Simulation summary

Crystal & Symmetry & Method & Result \\
\hline
tetragonal yttrium rhodium germanide (Y5Rh2Ge) & I4/mcm, no. 140 & r2SCAN meta-GGA & unscreened plasma frequency 2.37 eV; Fermi velocity vF (rms) 2.40 ×10⁵ m/s; electrical resistivity times electron MFP 22.9 ×10⁻¹⁶ Ω m²; lowest free-carrier plasma energy 2.26 eV; maximum plasma frequency 2.59 eV; resistivity–mean free path product along the best axis 19.0 ×10⁻¹⁶ Ω m² \\
monoclinic FLi4O4V & Cc, no. 9 & r2SCAN meta-GGA & E_f -2.64 eV atom⁻¹ \\
hexagonal CaHIS & P63mc, no. 186 & r2SCAN+rVV10 & zz component of the Ca electric-field-gradient tensor in its principal axis system 1.57 ×10²¹ V/m²; calcium electric field gradient (EFG) asymmetry parameter 0.00; Ca NQCC (absolute value) 1.55 MHz; Ca NQR frequency ν_NQR (highest line) 0.332 MHz; zz component of the H electric-field-gradient tensor in its principal axis system 2.20 ×10²¹ V/m²; hydrogen electric field gradient (EFG) asymmetry parameter 0.00 \\
rhombohedral Br4Cs6O & R-3c, no. 167 & HSE06 hybrid DFT & calculated Eg 3.14 eV \\
monoclinic manganese aluminum chromium oxide (Mn3Al4Cr2O12) & C2/m, no. 12 & HSE06 hybrid DFT & size of the largest magnetic moment inside any manganese atomic sphere 4.03 μ_B; size of the largest magnetic moment inside any chromium atomic sphere 2.48 μ_B \\
orthorhombic intermetallic NdCo2In & Pmma, no. 51 & r2SCAN meta-GGA & zz component of the In electric-field-gradient tensor in its principal axis system 3.04 ×10²¹ V/m²; indium electric field gradient (EFG) asymmetry parameter 0.40; In NQCC (absolute value) 56.8 MHz; In NQR frequency ν_NQR (highest line) 9.35 MHz \\
NiRh4Zn2Ge & P4/mmm & r2SCAN meta-GGA & E_f -0.40 eV atom⁻¹ \\
orthorhombic hydrogen chloride & Cmc21, no. 36 & r2SCAN+rVV10 & mean Bader effective charge QB of H 0.37 e; mean Bader effective charge QB of Cl -0.37 e \\